Calculated properties

Within DFT-r2SCAN, Sc₄La₂As₂S (Cm) is found to have a Sc–neighbour distance averaged over the 2 closest atoms of 2.681 angstrom and a La–neighbour distance averaged over the 2 closest atoms of 2.990 angstrom.